DFT results

a collision-limit estimate on ωB97M(2)//PBE0-D3(BJ) gives the gas-phase reaction WCl5(OH) → WCl4(OH) + Cl (remark: not checked against measurements) a log10 of an upper bound on the high-pressure rate constant in s⁻¹ (200 °C) of -5.5, a log10 of an upper bound on the high-pressure rate constant in s⁻¹ (300 °C) of -1.6 and a log10 of an upper bound on the high-pressure rate constant in s⁻¹ (400 °C) of 1.2.
ωB97M-V//ωB97X-D3(BJ) gives the gas-phase dissociation AlH(vinyl)⁻ → Al(vinyl) + H⁻ (remark: not checked against measurements) a dissociation energy at 0 K of 2.19 eV.
r²SCAN ΔSCF predicts that the nearest metal to an H on metal at interstitial H (charge -1) in amorphous InGaZnO4 (cooled at 270 K/ps) (remark: not checked against measurements; a learned potential made the glass; without the cell's charged background, about 0.2 eV higher per unit of positive charge; some sites aren't minima in HSE06; some sites include a lasting rearrangement of the glass; most sites probably have a lower form) has a core-level Zn 2p binding-energy shift (relative to its element's mean in the defect-free film, mean over 14 sites where that is Zn) of 0.03 eV, a core-level Zn 2p binding-energy shift (relative to its element's mean in the defect-free film, lowest of 14 sites where that is Zn) of -0.68 eV, a core-level Zn 2p binding-energy shift (relative to its element's mean in the defect-free film, highest of 14 sites where that is Zn) of 0.60 eV, a core-level Zn 2p binding-energy shift (relative to its element's mean in the defect-free film, mean over the 9 sites where it's bonded to 3 O and 1 H) of -0.05 eV and a core-level Zn 2p binding-energy shift (relative to its element's mean in the defect-free film, mean over the 4 sites where it's bonded to 4 O and 1 H) of 0.12 eV.
ωB97M-V//ωB97X-D3(BJ) gives gaseous SiH3SiH (name: silylsilylene) a change in the cation's energy on relaxing from the neutral's geometry of -0.54 eV and a change in the anion's energy on relaxing from the neutral's geometry of -0.12 eV.
HSE06 hybrid DFT gives a C vacancy near the interface of SiO2 on 4H-SiC(1-100) (in 4H-SiC, d = 5.6 Å from interface 1, site CN = 4 (Si)) (remark: one site in one model) a net spin moment (charge state -1) of 1 μB, a shortest distance across the vacancy, Si-Si (charge state -1) of 2.48 Å and a largest Hirshfeld spin of one atom, on Si (charge state -1) of 0.23 μB.
PBEsol (partly with r²SCAN force constants) + T-matrix and Boltzmann transport predicts that Al-site Er in alpha-Al₂O₃ (space group R-3c, No. 167) (neutral point defects, number density 1·10²⁰ cm⁻³) (remark: the same calculation in r2SCAN missed its lab check) has a mean phonon-defect scattering rate from the force-constant change alone (2 THz) of 0.57 ns⁻¹, a mean phonon-defect scattering rate from the force-constant change alone (3 THz) of 3.6 ns⁻¹, a mean phonon-defect scattering rate from the force-constant change alone (4 THz) of 17 ns⁻¹, a mean phonon-defect scattering rate from the force-constant change alone (6 THz) of 140 ns⁻¹, a mean phonon-defect scattering rate from the force-constant change alone (8 THz) of 120 ns⁻¹ and a mean phonon-defect scattering rate from the force-constant change alone (12 THz) of 130 ns⁻¹.
r2SCAN meta-GGA gives an additional molybdenum atom in the amorphous La₂O₃ matrix (charge +5 e, most stable site in each amorphous cell, cell-averaged) (remark: a learned potential made the glass) a Bader charge of Mo of 2.51 e and a net spin moment of 1 μB.
PBEsol on r²SCAN geometries predicts that the shifted antiphase boundary on (110) in CdSe (space group F-43m) (after sliding sideways from the ideal structure) (remark: not checked against measurements) has a fault energy of 302 mJ/m².
transition-state theory on r²SCAN+rVV10 predicts that the reaction [C4H12NSi]* + Ru(PhEt)(Et-chd) → [C4H12NSi]Ru(PhEt)* + Et-chd (Ru(PhEt)(Et-chd) = (1-ethyl-1,4-cyclohexadiene)(ethylbenzene)ruthenium) at a full inhibitor layer of bis(dimethylamino)dimethylsilane (bound by SiMe2(NMe2)2 + H* → SiC4H12N* + C2H7N; 2.1 per nm²), less one molecule per cell, on amorphous SiO2 with 4.1 OH per nm² (1.45 nm² cell, gas at 10 Pa) (remark: not checked against measurements; a spectator ligand has slipped on or left its metal; from a constrained structure, not a true saddle; one patch of a glass that a learned potential made; the reference layer relaxed to a lower form; the slab has a lower form; the true top may be higher; with estimated vibrations) has a log10 of the net rate per site in s⁻¹, ignoring competing reactions (150 °C) of -34.6, a log10 of the net rate per site in s⁻¹, ignoring competing reactions (250 °C) of -28.4 and a log10 of the net rate per site in s⁻¹, ignoring competing reactions (350 °C) of -24.2.
r²SCAN on r²SCAN+rVV10 geometries predicts that reacted acetic acid (split into C2H3O2 (on La) and H (on O)) on hexagonal La₂O₃ with a bare (0001) surface (surface coverage 0.83 nm⁻²) (remark: other products may be lower) has a shift of the vacuum level by the adsorbate (relative to the adsorbate-free surface) of -0.20 eV.
DD-PBE0 on HSE06 geometries gives the vacancy-H pair (V_B–Hᵢ) in h-BN (space group P6₃/mmc, No. 194) (at the measured lattice, charge 0, spin 1, about C2v symmetry, nucleus: N with 2 B at 1.40 Å, with the most spin, mean of 2 alike) an isotropic ¹⁴N hyperfine coupling a of 30.7 MHz, an axial ¹⁴N hyperfine coupling b (A∥ = a + 2b) of 20.1 MHz, a quadrupole coupling eQVzz/h of ¹⁴N of 4.72 MHz and a net spin on the atom (in its Voronoi cell) of 0.785 electrons.
r²SCAN on r²SCAN+rVV10 geometries gives a C atom (bonded to H, 2 C and Pt, and to Si of the surface) of intact adsorbed Pt(MeCp)Me3 on bare CoSi2(111), ending in a Si-Co-Si trilayer (coverage 0.91 per nm²) a Bader charge of C (ground state) of -0.39 e, a Bader charge of C (with the core hole, counting its charge) of -1.30 e and an adsorbate's gain of Bader electrons with the core hole (which overstates the charge transfer) of 0.61.
a collision-limit estimate on CCSD(T)//PBE0-D3(BJ) predicts that the gas-phase reaction Ga(nPr)Cl2 → GaCl2 + nPr (remark: not checked against measurements) has a log10 of an upper bound on the high-pressure rate constant in s⁻¹ (200 °C) of -14.7, a log10 of an upper bound on the high-pressure rate constant in s⁻¹ (300 °C) of -8.7 and a log10 of an upper bound on the high-pressure rate constant in s⁻¹ (400 °C) of -4.5.
RPBE//r²SCAN+rVV10 predicts that the reaction Ru(cymene)(chd) → RuC16H20* + H* + H* (in which further bonds part too; Ru(cymene)(chd) = (1,3-cyclohexadiene)(p-cymene)ruthenium) on bare W(110) surface (slab cell with a surface area of 1.13 nm²) (remark: not checked against measurements; other bonds change too) has a reaction energy (from the separated reactants to the adsorbed products, with the surface annealed) of -3.36 eV.
optB88-vdW//rev-vdW-DF2 gives the reaction N₂* → 2 N* on Al-terminated Al₃Ta(110) (remark: the same calculation in rev-vdW-DF2 missed its lab check) an activation barrier from the adsorbed reactant of 0.13 eV and an energy of the transition state relative to the gas-phase reactant of -0.01 eV.
CCSD(T)//ωB97X-D3(BJ) predicts that the gas-phase ion-pair dissociation e⁻ + SbHBr → SbBr⁺ + H⁻ + e⁻ (remark: not checked against measurements) has a thermochemical threshold energy at 0 K of 9.97 eV.
rev-vdW-DF2 gives the reaction Mo(OH)Cl4* → MoCl4* + OH* on Si-terminated tetragonal MoSi2(112) (remark: this method puts whole depositions too far uphill) a reaction energy (each species adsorbed separately) of -0.25 eV.
HSE06 hybrid DFT predicts that the nitrogen-on-oxygen substitutional defect in amorphous indium-gallium-zinc oxide (In:Ga:Zn molar ratio of 1:1:2) (average over sites) (remark: a learned potential made the glass; not checked against measurements, and a related check on crystals missed) has a reaction energy of filling the O vacancy (negative if favourable) (from ½N2, charge 0 when empty and -1 when filled, Fermi level at the conduction band minimum) of 0.27 eV and a reaction energy of filling the O vacancy (negative if favourable) (from ½N2, charge +2 when empty and -1 when filled, Fermi level at the conduction band minimum) of -0.21 eV.
r²SCAN+rVV10//rev-vdW-DF2 gives the dissociation of adsorbed AlHCl₂ into adsorbed AlHCl and Cl on the Al/Ir-terminated IrAl(110) surface (remark: the same calculation in rev-vdW-DF2 missed its lab check) an energy of the transition state relative to the gas-phase reactant of -3.15 eV.
r²SCAN+rVV10//rev-vdW-DF2 predicts that the (110) surface of TiSi (space group Pnma, No. 62) (outer planes as cut: Ti/Ti/Si/Si at depths of 0.0/0.5/0.9/1.2 Å, axes: 6.5 × 3.6 × 5.0 Å) (remark: not checked against measurements) has a work function of 3.53 eV.
ωB97M-V//ωB97X-D3(BJ) gives gaseous GaMe3(AsH3) (name: (arsine)trimethylgallium) a C 2p share of the orbital emptied by vertical ionization of 75 %, a Ga 4p share of the orbital emptied by vertical ionization of 11 %, a H 1s share of the orbital emptied by vertical ionization of 7 %, a C 2s share of the orbital emptied by vertical ionization of 4 % and a root-mean-square radius of the orbital emptied by vertical ionization of 1.9 Å.
PBEsol on r²SCAN geometries gives an additional niobium atom in the amorphous Ta₃₆Si₁₄N₅₀ matrix (seeded in the largest open-volume sites and relaxed, site-averaged) (remark: not checked against measurements; a learned potential made the glass; the glass settled further at some sites) a solution energy (against bulk Nb) of -0.62 eV.
r²SCAN+rVV10//rev-vdW-DF2 gives the reaction Ir(C2H4)2(Cp)* → Ir(cyclo[CCHCHCHCH])(C2H4)2* + H* on Si-terminated IrSi(011) (axes b < a < c) (remark: the same calculation in rev-vdW-DF2 missed its lab check; an adsorbed state has a lower form, perhaps behind a barrier) an activation barrier from the adsorbed reactant of 0.57 eV.
r²SCAN + a Boltzmann size-effect model gives CrB-type TaB (J ∥ [100] on (011), single crystal, Fuchs-Sondheimer-type diffuse surfaces with p = 0) (remark: not checked against measurements; its bulk resistivity comes from a calculation that missed its lab check) a square-wire resistivity at 295 K (5 nm wide) of 60.0 μΩ cm, a square-wire resistivity at 295 K (10 nm wide) of 35.7 μΩ cm and a square-wire resistivity at 295 K (20 nm wide) of 23.3 μΩ cm.